Crystal	Space group	Case	Method	Remark	Result
Cd2SnPbGe2P2As2	P1, triclinic	+1.6% biaxial strain parallel to (100)	rVV10	-	density of states N(E) averaged over approximately E_F ± 0.2 eV 0.141 states/eV per atom
ScNi2Ge2	I4/mmm, tetragonal	-	LDA (VWN)	-	density of states N(E) averaged over approximately E_F ± 0.2 eV 0.770 states/eV per atom
Au2Ni3AgIn2	C222, orthorhombic	-	DFT-PBEsol	-	density of states N(E) averaged over approximately E_F ± 0.2 eV 0.563 states/eV per atom
Mo6PtAl	Pm-3, cubic	-	r2SCAN+rVV10	-	density of states N(E) averaged over approximately E_F ± 0.2 eV 0.596 states/eV per atom
Co2PdPt5	I4/mmm, tetragonal	-	WC	-	density of states N(E) averaged over approximately E_F ± 0.2 eV 1.464 states/eV per atom; degree of spin polarisation around E_F -49.70 %; max. atomic spin moment m_s 1.970 μ_B
cubic Mn2FeGa	-	-2% biaxial strain parallel to (001)	DFT-r2SCAN	-	density of states N(E) averaged over approximately E_F ± 0.2 eV 0.651 states/eV per atom; ⟨v_F⟩ 2.211 10⁵ m/s; degree of spin polarisation around E_F 38.11 %; max. atomic spin moment m_s 3.298 μ_B; strain energy 1.771 meV atom⁻¹; ⟨σ_∥⟩ (tension positive) -0.983 GPa
full-Heusler ScPd2Sn	-	+2% uniaxial deformation along [001]	PBEsol+SOC	-	density of states N(E) averaged over approximately E_F ± 0.2 eV 0.491 states/eV per atom; ⟨v_F⟩ 4.808 10⁵ m/s
Hf4AsN2S	P-6m2, hexagonal	in the unit cell of Hf4AuN2S	DFT-PBEsol	-	density of states N(E) averaged over approximately E_F ± 0.2 eV 0.395 states/eV per atom
Zr3Ti2Zn	P4/mmm, tetragonal	-	BEEF-vdW	-	density of states N(E) averaged over approximately E_F ± 0.2 eV 1.433 states/eV per atom
RuPt2Al4	R-3m, rhombohedral	+1% uniaxial deformation along [0001]	HSE12s+SOC	-	density of states N(E) averaged over approximately E_F ± 0.2 eV 0.214 states/eV per atom; strain energy 1.157 meV atom⁻¹; uniaxial stress (tension positive) 2.521 GPa
La2AgCu	P4/mmm, tetragonal	-	DFT-HSE06	-	density of states N(E) averaged over approximately E_F ± 0.2 eV 0.643 states/eV per atom; ⟨v_F⟩ 5.775 10⁵ m/s; Voigt–Reuss–Hill shear modulus 21.41 GPa; polycrystalline Young's modulus (Hill) 56.27 GPa; elastic modulus C11 81.63 GPa; elastic modulus C12 34.13 GPa
Cd3SnSeTe3	P4/mmm, tetragonal	-	SCAN	-	density of states N(E) averaged over approximately E_F ± 0.2 eV 0.211 states/eV per atom
BaPt4In	F-43m, cubic	-	DFT-PBEsol	-	density of states N(E) averaged over approximately E_F ± 0.2 eV 0.308 states/eV per atom; Voigt–Reuss–Hill shear modulus 46.82 GPa; polycrystalline Young's modulus (Hill) 127.0 GPa; elastic modulus C11 201.0 GPa; elastic modulus C12 119.4 GPa; elastic modulus C44 51.32 GPa
CoNi5	P4/mmm, tetragonal	-	mBEEF	-	density of states N(E) averaged over approximately E_F ± 0.2 eV 0.998 states/eV per atom; degree of spin polarisation around E_F -74.27 %; max. atomic spin moment m_s 1.928 μ_B
VFeSb	P63/mmc, hexagonal	uniaxial strain ∥ [1-100]: +3%, transverse dimensions constant	MS-PBEl	-	density of states N(E) averaged over approximately E_F ± 0.2 eV 0.702 states/eV per atom
SrMg2PtGa	I4mm	-	M06-SX	-	density of states N(E) averaged over approximately E_F ± 0.2 eV 0.391 states/eV per atom
Sr2CuAl	R3m, rhombohedral	in the unit cell of Sr2PtAl	HISS+SOC	-	density of states N(E) averaged over approximately E_F ± 0.2 eV 0.760 states/eV per atom; ⟨v_F⟩ 4.029 10⁵ m/s
D019 WIr3	P63/mmc	-	DFT-r2SCAN	doubtful	density of states N(E) averaged over approximately E_F ± 0.2 eV 0.581 states/eV per atom
CuNiIn3	P3m1, trigonal	-	TM	-	density of states N(E) averaged over approximately E_F ± 0.2 eV 0.207 states/eV per atom
ZrTaSi2	P21/m	-	r2SCAN+SOC	-	density of states N(E) averaged over approximately E_F ± 0.2 eV 0.410 states/eV per atom
Sn3Ge2Si3	P3m1	at 1.5 GPa	DFT-PBEsol	-	density of states N(E) averaged over approximately E_F ± 0.2 eV 0.189 states/eV per atom
Zr4ZnSn	I422	-	rev-vdW-DF2	-	density of states N(E) averaged over approximately E_F ± 0.2 eV 1.106 states/eV per atom
Y3GaN	Pm-3m, cubic	+1.6% uniaxial deformation along [001]	r2SCAN+SOC	-	density of states N(E) averaged over approximately E_F ± 0.2 eV 0.374 states/eV per atom; strain energy 3.036 meV atom⁻¹; uniaxial stress (tension positive) 2.805 GPa
NbNiSi	Imma, orthorhombic	-	SCAN	-	density of states N(E) averaged over approximately E_F ± 0.2 eV 0.620 states/eV per atom